First-principles data

## tetragonal MoPtNi₂(100) surface in I4/mmm, thickness t = 7.5 Å
r²SCAN results
mean density of states in a window of roughly ±0.2 eV centred on E_F: 0.790 states/eV per atom

## CaPtH4 in Immm, (100) surface, 5.8 Å film
r²SCAN results
IP: 5.04 eV

## rhombohedral YAgAl₄Ge₂(101̄0) surface in R3̄m, thickness t = 4.9 Å
HSE06 results
remark: doubtful: it includes the strain energy of another functional's geometry
E_surf: 1.14 J/m^2

## Ca2Pd3Bi in R-3m, neutral H interstitial, 24-atom cell, from the pure elements
PET-OMat-S (machine-learned potential) results
defect formation enthalpy ΔH_f: -0.11 eV

## SnGe4Se4Te in R3m
PBEsol results
lowest optical-branch frequency at the BZ center (negative for an imaginary mode): 40.89 cm⁻¹

## tetragonal Y₂Ir₃GaSi₄ in P4̄m2, neutral Ga_{Ir} defect (5-fold site), supercell size: 30 atoms, reference: pure elements
PBEsol results
defect formation enthalpy ΔH_f: 1.38 eV

## monoclinic CuAu₂Te₄ in C2/m, Br_{Te} defect (7-fold site), 1 in every 16 substituted
GAM results
remark: doubtful: it includes the strain energy of another functional's geometry
substitutional energy: -0.75 eV

## A15 Mo(001) surface, thickness t = 3.1 Å
HSE06 results
mean density of states in a window of roughly ±0.2 eV centred on E_F: 0.686 states/eV per atom

## rhombohedral LaScBi₂O₆ in R3, P_{O} defect (site 2 of 2), 1 in every 24 substituted
MACE-MPA-0 (machine-learned potential) results
substitutional energy: 4.98 eV

## monoclinic ScSb₃Se₄S₂ in Pm
GLLB-SC results
m_e*: 0.35 m₀

## HfVBr6 in P-31m, neutral Li interstitial, 24-atom cell, from the pure elements
rev-vdW-DF2 results
defect formation enthalpy ΔH_f: -1.52 eV

## cubic V₁₅Ru in Pm3̄m, neutral Bᵢ defect, 32-site supercell
PBEsol results
mean density of states in a window of roughly ±0.4 eV centred on E_F: 1.251 states/eV per atom

## Hf3NbAl8 in R3m, neutral Hf vacancy (next to 12 Al and 4 Hf), 48-atom cell, from the pure elements
PET-OMAD-S (machine-learned potential) results
defect formation enthalpy ΔH_f: 3.01 eV

## tetragonal Ta₄Mo₅ in I4/mmm, Hf_{Ta} defect, 1 in every 12 substituted
HSE06 results
mean density of states in a window of roughly ±0.4 eV centred on E_F: 0.574 states/eV per atom

## La5YIn6 in Immm, (010) surface, 7.7 Å film
r2SCAN+D3(BJ)+SOC results
mean density of states in a window of roughly ±0.2 eV centred on E_F: 0.786 states/eV per atom

## rhombohedral Sc₂Co₃Al in R3̄m
PBEsol results
mean density of states in a window of roughly ±0.4 eV centred on E_F: 1.249 states/eV per atom

## LaRhNiSnSb in P4/nmm, (100) surface, 8.8 Å film
SG4 results
remark: doubtful: it includes the strain energy of another functional's geometry
E_surf: 1.24 J/m^2

## monoclinic MgCd₂S₃ in Cm, neutral V_{Mg} defect (site 2 of 2), supercell size: 36 atoms, reference: pure elements
r²SCAN results
defect formation enthalpy ΔH_f: 6.45 eV

## orthorhombic ordered Mo₀.₂₅W₀.₇₅Te₂ in Imm2, Bi_{Te} defect (site 2 of 4), Bi doping level: 12.5%
LDA results
calculated occupied-unoccupied gap: 0.000 eV

## orthorhombic ScZr₂Co(001) surface in Pnma, thickness t = 8.5 Å
HSE06 results
remark: doubtful: it includes the strain energy of another functional's geometry
E_surf: 1.80 J/m^2

## orthorhombic IrCuAl₂ in Cmme
SOGGA11 results
mean density of states in a window of roughly ±0.4 eV centred on E_F: 0.091 states/eV per atom

## Ba3Sr2Al5Sn in P-6m2, Si substituting for Al (4-fold site), 1 in 20
r²SCAN results
lattice constant a: 5.994 angstrom
cell length c: 10.98 angstrom
mean distance between the dopant and its 4 nearest neighbours: 2.624 angstrom
change in average atomic volume: -0.127 %

## tetragonal MgLaCu₂Al in I4̄m2
r²SCAN results
lattice constant a: 4.178 angstrom
cell length c: 11.33 angstrom

## La₂AgCu, (110) thin film, around 8 Å in thickness
HSE06 results
mean density of states in a window of roughly ±0.2 eV centred on E_F: 0.858 states/eV per atom